Simulation summary

Calculations on La2Rh2Pd in Immm with DFT (PBEsol) yield an energy of formation of -0.68 eV per atom. Calculations on Ca incorporated on the La sublattice in La3Pt4 in R-3 (1 in 12) with r2SCAN meta-GGA yield a lattice constant a of 13.91 Å, a lattice constant c of 5.813 Å, a mean distance from the doped site to its 10 nearest neighbours of 3.174 Å and a change in volume per atom of -0.820 %. With r2SCAN+rVV10, we obtain for the Sr5Ca(010) surface in Pmmn (18.7 Å film) a work function of 2.60 eV. Calculations on ZrTa2SiC4 in P3m1 with AM05 yield a density of states within about 0.4 eV of the Fermi level of 0.451 states/eV per atom. Calculations on a neutral missing Rb atom (6-fold site) in Rb4IrO4 in C2/m (36-atom cell) with r2SCAN meta-GGA yield a net spin moment of the cell of 11 μB and a largest spin moment on one atom of 1.319 μB. With SG4, we obtain for Bi incorporated on the Se sublattice in stannite copper zinc tin selenide (1 in 16) (remark: doubtful: it includes the strain energy of another functional's geometry) a substitution energy of 1.59 eV. Calculations on the ZrTi5C6(010) surface in C2/m (4.6 Å film) with DFT-LDA yield a work function of 4.28 eV. Calculations on a neutral Po interstitial in zinc-blende beryllium polonide (32-atom cell, Po-rich) with LAK (remark: doubtful: it includes the strain energy of another functional's geometry) yield a defect formation energy of 6.86 eV.